| Crystal | Symmetry | Method | Bulk modulus B0 [GPa] |
|---|---|---|---|
| Zr-Sc-Ir-Co compound Zr₂ScIr₆Co₃ | C2/m, monoclinic | PET-OMat-S (machine-learned potential) | 224 |
| Mg2Cd2STe3 | Cm | PBEsol | 42 |
| V-W compound V₁₅W | Cmmm, orthorhombic | PBEsol | 205 |
| NaAg2Tl3S6 | C2/m | r2SCAN | 52 |